Relaxed structures from a DFT study of O on C's site next to interstitial H in SiC (F-43m); 3C polytype

They can include metastable forms, forms that only their symmetry keeps from distorting, and reference structures, such as a clean host or a free molecule. Many lattices were held, and may come from another functional. Learned potentials proposed many of the starting structures, and made any amorphous part.

A supercell with the defect (107 C, 1 H, 1 O and 108 Si atoms, charge +1), relaxed in r2SCAN:
217
Lattice="0 13.0701 0 -13.0701 0 0 0 0 13.0701" pbc="T T T"
Si -8.712 -0.001 0.001
Si -0.002 -0.001 0.001
Si -10.892 2.175 0.001
Si -2.181 2.176 0.002
Si -8.713 4.356 0
Si -4.355 4.357 0.001
Si 0.001 4.355 0.007
Si -10.897 6.538 0.009
Si -6.535 6.535 0.002
Si -2.179 6.535 -0.001
Si -8.714 8.718 0.004
Si -0.003 8.717 0.002
Si -10.893 10.894 0.002
Si -2.182 10.892 0
C -11.982 1.087 1.089
C -7.621 1.089 1.087
C -3.273 1.091 1.091
C -9.801 3.265 1.087
C -5.446 3.269 1.089
C -1.094 3.266 1.091
C -11.984 5.446 1.089
C -7.624 5.446 1.089
C -3.268 5.446 1.089
C -9.801 7.626 1.091
C -5.446 7.623 1.089
C -1.094 7.626 1.087
C -11.982 9.804 1.089
C -7.621 9.802 1.091
C -3.272 9.801 1.087
C -9.801 11.981 1.089
C -5.446 11.981 1.089
C -1.093 11.981 1.089
Si -6.536 0.003 2.181
Si -2.182 0 2.178
Si -8.714 2.174 2.174
Si -4.358 2.182 2.181
Si -0.003 2.175 2.176
Si -10.898 4.354 2.169
Si -6.535 4.357 2.176
Si -2.179 4.357 2.179
Si -8.713 6.536 2.177
Si -4.355 6.535 2.177
Si 0.001 6.537 2.171
Si -10.892 8.717 2.176
Si -6.534 8.712 2.18
Si -2.181 8.717 2.176
Si -8.712 10.893 2.177
Si -4.357 10.888 2.182
Si -0.002 10.893 2.177
Si -10.893 13.068 2.176
C -9.801 1.086 3.264
C -5.447 1.101 3.279
C -1.093 1.088 3.267
C -11.98 3.263 3.26
C -7.628 3.268 3.265
C -3.274 3.271 3.277
C -9.818 5.449 3.253
C -5.445 5.446 3.269
C -1.078 5.444 3.258
C -11.984 7.628 3.26
C -7.62 7.623 3.274
C -3.265 7.621 3.27
C -9.801 9.804 3.266
C -5.444 9.789 3.281
C -1.093 9.805 3.265
C -11.982 11.981 3.266
C -7.621 11.979 3.268
C -3.273 11.983 3.269
Si -10.898 2.171 4.348
Si -8.748 4.348 4.323
Si -13.062 4.354 4.348
Si -10.901 6.539 4.347
Si -2.15 6.539 4.336
Si -13.067 8.72 4.35
Si -4.358 0.003 4.36
Si -6.547 2.186 4.364
Si -2.178 2.178 4.356
Si -4.354 4.372 4.361
Si -6.534 6.526 4.354
Si -8.715 8.716 4.354
Si -4.348 8.7 4.37
Si -10.892 10.894 4.353
Si -6.534 10.89 4.358
Si -2.181 10.894 4.354
Si -8.714 13.066 4.352
Si -0.003 13.068 4.353
C -11.98 1.082 5.442
C -7.628 1.087 5.447
C -3.274 1.099 5.449
C -9.812 3.261 5.439
C -1.074 3.26 5.438
C -11.979 5.446 5.442
C -3.221 5.442 5.424
C -7.675 5.457 5.401
C -9.819 7.634 5.436
C -1.079 7.629 5.441
C -11.984 9.81 5.442
C -7.62 9.796 5.447
C -3.265 9.801 5.449
C -9.801 11.979 5.444
C -5.446 11.981 5.447
C -1.094 11.983 5.444
C -5.461 3.317 5.495
C -5.437 7.568 5.502
Si -2.179 0.001 6.535
Si -8.747 2.146 6.527
Si -13.062 2.17 6.532
Si -6.726 4.305 6.483
Si -2.141 4.348 6.526
Si -10.897 4.353 6.531
Si -13.062 6.539 6.531
Si -8.749 6.549 6.521
Si -4.207 6.554 6.517
Si -10.901 8.723 6.531
Si -6.534 8.716 6.544
Si -2.15 8.734 6.531
Si -8.713 10.893 6.534
Si -4.355 10.893 6.535
Si 0.001 10.899 6.533
Si -10.898 13.061 6.532
Si -6.535 13.068 6.535
Si -4.355 2.184 6.55
C -9.818 1.075 7.627
C -5.445 1.091 7.624
C -1.078 1.079 7.622
C -7.674 3.223 7.636
C -3.221 3.245 7.62
C -11.979 3.264 7.624
C -9.805 5.446 7.624
H -6.837 5.449 7.619
O -4.875 5.447 7.626
C -1.076 5.446 7.624
C -11.979 7.628 7.624
C -3.221 7.647 7.628
C -7.675 7.669 7.613
C -9.818 9.817 7.621
C -5.445 9.801 7.624
C -1.078 9.812 7.626
C -11.984 11.981 7.624
C -7.624 11.981 7.624
C -3.268 11.981 7.624
Si -8.713 -0.001 8.714
Si -4.355 -0.001 8.713
Si -10.901 2.169 8.717
Si -6.534 2.176 8.704
Si -2.15 2.158 8.717
Si -8.749 4.343 8.727
Si -4.206 4.338 8.732
Si -13.062 4.353 8.717
Si -10.897 6.539 8.717
Si -2.141 6.545 8.722
Si -13.062 8.722 8.716
Si -8.747 8.746 8.722
Si -4.354 8.709 8.698
Si -10.898 10.901 8.716
Si -6.535 10.894 8.713
Si -2.179 10.891 8.713
Si 0.001 13.063 8.715
Si -6.725 6.586 8.764
C -5.436 3.323 9.747
C -11.984 1.082 9.807
C -7.62 1.095 9.802
C -3.265 1.091 9.799
C -9.819 3.258 9.812
C -1.079 3.263 9.808
C -11.979 5.446 9.807
C -7.674 5.434 9.846
C -3.221 5.45 9.825
C -9.811 7.631 9.809
C -5.46 7.575 9.753
C -1.074 7.632 9.81
C -11.98 9.81 9.807
C -7.628 9.805 9.802
C -3.274 9.793 9.799
C -9.801 11.983 9.805
C -5.446 11.981 9.801
C -1.094 11.979 9.804
Si -6.534 0.002 10.89
Si -13.067 2.172 10.898
Si -8.715 2.176 10.894
Si -4.348 2.192 10.878
Si -10.901 4.353 10.901
Si -6.534 4.366 10.894
Si -2.15 4.353 10.912
Si -13.062 6.538 10.9
Si -8.747 6.543 10.924
Si -4.354 6.52 10.887
Si -10.898 8.721 10.899
Si -6.546 8.706 10.884
Si -2.178 8.714 10.892
Si -8.714 10.896 10.896
Si -4.358 10.889 10.888
Si -0.003 10.894 10.895
Si -10.892 13.069 10.895
Si -2.181 13.068 10.894
C -9.801 1.088 11.982
C -5.444 1.103 11.967
C -1.093 1.087 11.983
C -11.984 3.263 11.988
C -7.62 3.268 11.975
C -3.265 3.271 11.979
C -9.817 5.443 11.995
C -5.445 5.446 11.979
C -1.078 5.448 11.991
C -11.98 7.628 11.988
C -7.628 7.623 11.983
C -3.274 7.621 11.971
C -9.801 9.805 11.984
C -5.447 9.791 11.969
C -1.093 9.803 11.982
C -11.982 11.981 11.983
C -7.621 11.983 11.981
C -3.272 11.979 11.979
Si -4.357 0.004 13.066
Si -6.534 2.18 13.068
Si -4.358 8.71 13.067
Si -6.536 10.889 13.067

A supercell with the defect (44 C, 1 H, 1 O and 45 Si atoms, charge +1), relaxed in r2SCAN:
91
Lattice="6.535 6.535 -4.3567 -6.535 4.3567 -6.535 -6.535 4.3567 6.535" pbc="T T T"
C -1.148 9.756 -9.793
Si -2.215 10.879 -8.701
C 1.097 9.863 -7.686
C -1.075 7.636 -7.63
C -3.282 9.796 -7.608
Si 2.177 8.729 -6.56
Si -4.207 6.556 -6.547
Si -2.15 8.735 -6.536
Si -4.363 10.896 -6.522
H -6.836 5.438 -5.451
C 1.093 7.633 -5.463
C -1.07 9.816 -5.451
C -1.072 5.448 -5.446
O -4.877 5.459 -5.434
C -3.215 7.648 -5.441
C -5.444 9.8 -5.441
C -3.286 11.988 -5.428
C -5.465 14.212 -5.39
Si 0.007 4.354 -4.351
Si 2.173 6.533 -4.359
Si -4.35 8.707 -4.373
Si 0.011 8.72 -4.359
Si -6.536 10.893 -4.363
Si -2.176 10.892 -4.357
Si -4.205 4.343 -4.338
Si -2.136 6.546 -4.348
Si -6.719 6.582 -4.31
Si -4.362 13.079 -4.334
C -1.075 3.262 -3.257
C -5.455 7.573 -3.322
C -1.067 7.631 -3.261
C 3.26 7.625 -3.265
C -7.619 9.803 -3.279
C -3.269 9.792 -3.275
C 1.095 9.804 -3.267
C -5.452 11.983 -3.273
C -7.674 5.435 -3.227
C 1.092 5.439 -3.25
C -3.215 5.452 -3.246
Si 2.175 4.338 -2.157
Si -6.528 4.374 -2.18
Si -2.15 4.354 -2.16
Si -4.35 6.52 -2.188
Si 0.008 6.54 -2.164
Si -6.538 8.701 -2.197
Si -2.176 8.709 -2.183
Si 2.174 8.72 -2.17
Si -8.69 10.897 -2.193
Si -4.362 10.886 -2.196
Si 0.003 10.884 -2.178
Si -6.533 13.073 -2.194
Si -8.744 6.544 -2.148
C -1.146 1.099 -1.135
C -3.28 3.278 -1.102
C -5.441 5.45 -1.096
C -1.071 5.441 -1.077
C -7.613 7.617 -1.096
C -3.271 7.619 -1.102
C 1.09 7.639 -1.069
C -9.757 9.8 -1.106
C -5.446 9.789 -1.111
C -1.096 9.802 -1.09
C -3.283 11.983 -1.111
C 1.096 3.208 -1.027
Si -2.216 2.189 -0.012
Si -4.362 4.362 -0.003
Si 0.005 4.356 0.019
Si -6.529 6.53 -0.002
Si -2.182 6.532 -0.005
Si -8.677 8.709 -0.006
Si -4.365 8.703 -0.011
Si -0.014 8.724 0.012
Si -6.527 10.891 -0.013
Si -2.216 10.882 -0.032
C -1.141 3.307 1.079
C -7.613 5.435 1.087
C -3.283 5.458 1.085
C -9.756 7.606 1.086
C -5.45 7.623 1.088
C -1.099 7.623 1.089
C -3.283 9.795 1.08
Si -0.201 10.84 2.128
Si -2.212 4.387 2.187
Si -8.686 6.516 2.18
Si -4.373 6.532 2.178
Si -2.219 8.682 2.17
C -3.282 3.277 3.284
C -5.451 5.441 3.272
C -3.286 7.607 3.275
Si -4.362 4.376 4.37
Si -6.533 6.52 4.361

A supercell with the defect (44 C, 1 H, 1 O and 45 Si atoms, charge +1), relaxed in HSE06:
91
Lattice="6.535 6.535 -4.3567 -6.535 4.3567 -6.535 -6.535 4.3567 6.535" pbc="T T T"
C -1.147 9.755 -9.793
Si -2.213 10.88 -8.703
C 1.097 9.863 -7.686
C -1.075 7.635 -7.629
C -3.281 9.796 -7.609
Si 2.177 8.73 -6.56
Si -4.208 6.555 -6.546
Si -2.15 8.734 -6.536
Si -4.362 10.896 -6.522
H -6.853 5.437 -5.451
C 1.093 7.633 -5.463
C -1.07 9.815 -5.451
C -1.071 5.448 -5.446
O -4.887 5.459 -5.434
C -3.216 7.648 -5.44
C -5.444 9.8 -5.441
C -3.286 11.988 -5.427
C -5.465 14.212 -5.39
Si 0.008 4.355 -4.351
Si 2.174 6.533 -4.359
Si -4.35 8.707 -4.372
Si 0.012 8.719 -4.359
Si -6.536 10.893 -4.363
Si -2.176 10.892 -4.357
Si -4.207 4.345 -4.34
Si -2.136 6.546 -4.348
Si -6.719 6.584 -4.308
Si -4.362 13.079 -4.334
C -1.075 3.263 -3.258
C -5.455 7.573 -3.322
C -1.067 7.631 -3.261
C 3.262 7.625 -3.265
C -7.619 9.803 -3.278
C -3.268 9.793 -3.274
C 1.096 9.804 -3.268
C -5.452 11.983 -3.273
C -7.674 5.435 -3.226
C 1.093 5.439 -3.25
C -3.215 5.452 -3.247
Si 2.175 4.338 -2.157
Si -6.528 4.373 -2.179
Si -2.15 4.354 -2.16
Si -4.35 6.52 -2.188
Si 0.009 6.54 -2.164
Si -6.537 8.701 -2.197
Si -2.175 8.709 -2.183
Si 2.175 8.72 -2.17
Si -8.69 10.897 -2.193
Si -4.362 10.886 -2.196
Si 0.003 10.884 -2.179
Si -6.533 13.072 -2.193
Si -8.743 6.544 -2.147
C -1.146 1.098 -1.136
C -3.279 3.278 -1.102
C -5.441 5.45 -1.095
C -1.071 5.442 -1.077
C -7.613 7.617 -1.096
C -3.271 7.62 -1.103
C 1.091 7.639 -1.069
C -9.758 9.8 -1.105
C -5.446 9.789 -1.111
C -1.095 9.802 -1.09
C -3.284 11.983 -1.112
C 1.096 3.208 -1.027
Si -2.213 2.188 -0.012
Si -4.361 4.362 -0.003
Si 0.005 4.357 0.018
Si -6.529 6.53 -0.001
Si -2.181 6.532 -0.005
Si -8.676 8.709 -0.005
Si -4.364 8.704 -0.011
Si -0.013 8.724 0.012
Si -6.526 10.89 -0.013
Si -2.216 10.883 -0.033
C -1.14 3.308 1.08
C -7.613 5.435 1.087
C -3.283 5.458 1.085
C -9.756 7.607 1.085
C -5.45 7.623 1.088
C -1.099 7.623 1.088
C -3.282 9.795 1.08
Si -0.202 10.838 2.126
Si -2.212 4.387 2.187
Si -8.686 6.516 2.18
Si -4.373 6.532 2.178
Si -2.219 8.681 2.17
C -3.281 3.276 3.284
C -5.451 5.441 3.272
C -3.286 7.606 3.276
Si -4.362 4.376 4.37
Si -6.532 6.52 4.36

A supercell with the defect (44 C, 1 H, 1 O and 45 Si atoms, charge +1), relaxed in PBEsol:
91
Lattice="6.535 6.535 -4.3567 -6.535 4.3567 -6.535 -6.535 4.3567 6.535" pbc="T T T"
C -1.138 9.75 -9.792
Si -2.202 10.88 -8.703
C 1.095 9.857 -7.68
C -1.075 7.633 -7.626
C -3.278 9.797 -7.61
Si -4.223 6.56 -6.552
Si 2.18 8.728 -6.557
Si -2.152 8.732 -6.536
Si -4.358 10.896 -6.523
C 1.096 7.632 -5.461
H -6.97 5.435 -5.448
C -1.071 5.448 -5.446
O -4.97 5.461 -5.432
C -3.224 7.641 -5.439
C -5.441 9.802 -5.441
C -1.072 9.812 -5.448
C -3.282 11.988 -5.428
C -5.459 14.208 -5.395
Si 0.01 4.356 -4.352
Si 2.18 6.533 -4.359
Si -4.35 8.709 -4.37
Si 0.013 8.718 -4.359
Si -6.534 10.893 -4.362
Si -2.175 10.892 -4.357
Si -4.222 4.339 -4.333
Si -2.138 6.544 -4.35
Si -6.698 6.576 -4.316
Si -4.361 13.077 -4.337
C -1.075 3.266 -3.261
C 1.095 5.441 -3.251
C -3.223 5.454 -3.253
C -5.451 7.577 -3.317
C -1.067 7.63 -3.263
C 3.27 7.625 -3.265
C -7.618 9.803 -3.275
C -3.266 9.793 -3.274
C 1.098 9.803 -3.268
C -5.449 11.981 -3.272
C -7.664 5.434 -3.222
Si 2.178 4.341 -2.159
Si -6.527 4.371 -2.174
Si -2.152 4.354 -2.163
Si -4.351 6.523 -2.185
Si 0.011 6.542 -2.166
Si -6.535 8.701 -2.196
Si -2.174 8.709 -2.183
Si 2.18 8.719 -2.172
Si -8.692 10.897 -2.19
Si -4.36 10.885 -2.195
Si 0.005 10.884 -2.179
Si -6.532 13.067 -2.191
Si -8.737 6.544 -2.148
C -1.136 1.099 -1.141
C -3.276 3.277 -1.101
C -5.439 5.449 -1.093
C -1.072 5.444 -1.082
C -7.611 7.619 -1.094
C -3.269 7.62 -1.101
C 1.094 7.64 -1.071
C -9.765 9.797 -1.099
C -5.443 9.789 -1.109
C -1.092 9.801 -1.092
C -3.282 11.983 -1.111
C 1.095 3.214 -1.034
Si -2.201 2.188 -0.012
Si -4.358 4.361 -0.002
Si 0.006 4.362 0.014
Si -6.527 6.532 0
Si -2.179 6.533 -0.006
Si -8.677 8.711 -0.004
Si -4.361 8.705 -0.009
Si -0.01 8.725 0.012
Si -6.524 10.889 -0.011
Si -2.21 10.882 -0.033
C -1.13 3.312 1.079
C -7.613 5.437 1.087
C -3.279 5.457 1.085
C -9.764 7.613 1.084
C -5.447 7.624 1.089
C -1.095 7.622 1.087
C -3.277 9.796 1.081
Si -0.182 10.844 2.132
Si -2.205 4.386 2.187
Si -8.688 6.519 2.181
Si -4.369 6.532 2.178
Si -2.213 8.682 2.169
C -3.276 3.276 3.282
C -5.448 5.441 3.27
C -3.283 7.607 3.276
Si -4.36 4.372 4.367
Si -6.531 6.522 4.354

A supercell with the defect (44 C, 1 H, 1 O and 45 Si atoms, charge +1), relaxed in RPBE:
91
Lattice="6.535 6.535 -4.3567 -6.535 4.3567 -6.535 -6.535 4.3567 6.535" pbc="T T T"
C -1.138 9.75 -9.791
Si -2.202 10.88 -8.702
C 1.095 9.856 -7.679
C -1.075 7.632 -7.626
C -3.278 9.797 -7.61
Si -4.222 6.562 -6.555
Si 2.18 8.727 -6.556
Si -2.152 8.732 -6.536
Si -4.358 10.897 -6.523
C 1.096 7.631 -5.461
H -6.978 5.436 -5.448
C -1.07 5.448 -5.446
O -4.978 5.459 -5.434
C -3.224 7.641 -5.439
C -5.441 9.802 -5.441
C -1.072 9.811 -5.448
C -3.282 11.988 -5.428
C -5.46 14.209 -5.393
Si 0.011 4.356 -4.352
Si 2.18 6.533 -4.359
Si -4.351 8.708 -4.369
Si 0.013 8.718 -4.359
Si -6.534 10.893 -4.362
Si -2.175 10.892 -4.356
Si -4.221 4.337 -4.331
Si -2.137 6.544 -4.35
Si -6.699 6.571 -4.32
Si -4.362 13.077 -4.338
C -1.074 3.266 -3.261
C 1.095 5.441 -3.251
C -3.223 5.454 -3.253
C -5.452 7.575 -3.319
C -1.067 7.63 -3.262
C 3.269 7.625 -3.265
C -7.618 9.803 -3.275
C -3.266 9.793 -3.274
C 1.098 9.803 -3.268
C -5.449 11.981 -3.272
C -7.664 5.433 -3.221
Si 2.178 4.341 -2.16
Si -6.527 4.37 -2.174
Si -2.151 4.354 -2.163
Si -4.351 6.524 -2.185
Si 0.011 6.542 -2.166
Si -6.535 8.7 -2.197
Si -2.174 8.709 -2.183
Si 2.18 8.719 -2.171
Si -8.691 10.897 -2.19
Si -4.359 10.885 -2.194
Si 0.005 10.884 -2.179
Si -6.531 13.067 -2.191
Si -8.737 6.544 -2.149
C -1.135 1.1 -1.141
C -3.276 3.277 -1.101
C -5.439 5.449 -1.093
C -1.072 5.444 -1.082
C -7.611 7.619 -1.094
C -3.269 7.62 -1.102
C 1.094 7.64 -1.07
C -9.765 9.797 -1.099
C -5.443 9.789 -1.11
C -1.092 9.801 -1.092
C -3.281 11.983 -1.11
C 1.095 3.215 -1.035
Si -2.202 2.188 -0.012
Si -4.357 4.361 -0.002
Si 0.007 4.362 0.014
Si -6.527 6.532 0
Si -2.179 6.533 -0.006
Si -8.677 8.711 -0.004
Si -4.361 8.705 -0.01
Si -0.009 8.726 0.013
Si -6.523 10.889 -0.011
Si -2.208 10.882 -0.032
C -1.13 3.313 1.078
C -7.613 5.437 1.087
C -3.278 5.457 1.085
C -9.764 7.613 1.084
C -5.447 7.624 1.088
C -1.094 7.622 1.087
C -3.277 9.796 1.081
Si -0.182 10.849 2.137
Si -2.205 4.385 2.187
Si -8.688 6.519 2.181
Si -4.368 6.532 2.178
Si -2.211 8.682 2.169
C -3.276 3.276 3.282
C -5.447 5.441 3.269
C -3.283 7.608 3.276
Si -4.361 4.372 4.367
Si -6.53 6.523 4.354
